Simulation summary

We ran revPBE on the (001) surface of Mg4Zn3O7 (C2/m, #12) (13.4 Å thick film) and found that its electron affinity (EA) is 3.40 eV. When InAlGa2O6 (R3, #146) is calculated with MACE-MPA-0 (machine-learned potential), the C44 is 72.32 GPa, the maximum zone-centre phonon frequency ω_max of the modelled cell is 644.2 cm⁻¹, the mixing energy relative to InAl3O6 and InGa3O6 in the R3 structure is -0.270 meV per atom, the Poisson's ratio (Hill) is 0.307, the v_L (polycrystal) is 7.013 km/s and the v_t (polycrystal) is 3.704 km/s. When the (10-10) surface of In5GaP6 (P31m) (6.2 Å film) is calculated with PET-MAD-S 1.6+D3(BJ) (machine-learned potential), the γ_surf is 0.86 J m-2. We ran DFT (LDA) on a 2D slab of SnPtSSe3 (Pm, #6) (layer count 2) (remark: doubtful) and found that its electron affinity (EA) is 4.80 eV. We ran DFT-r2SCAN on the (100) surface of B27 TiSi (9.8 Å thick film) (remark: doubtful: it includes the strain energy of another functional's geometry) and found that its γ_surf is 2.44 J m-2. We ran optB88-vdW on Nb incorporated on the Ta sublattice (Nb_Ta) in TaWS2Se2 (P-6m2, #187) (1/4 substitution) (remark: doubtful) and found that its DOS within ~0.4 eV of E_F is 0.360 states/eV per atom. We ran DFT-PBEsol on the (10-10) surface of Pb3SeTe2 (P-3m1, #164) (15.5 Å thick film) and found that its γ_surf is 0.43 J m-2. We ran PBE+D4+U on the (110) surface of NaCl-type GdS (9.8 Å thick film) (remark: not the ground state) and found that its calculated bandgap energy is 0.00 eV.